DFT results

formula  space group  case  theory  V0 (PBEsol) [A^3/atom]  E_form at the PBEsol level [eV atom⁻¹]
BiMg16Si7O31F  R3m, No. 160  compare: mixture  DFT-PBEsol  9.85  -2.754
Sr5Te2S3  R-3m, No. 166  compare: mixture  DFT-PBEsol  30.11  -1.982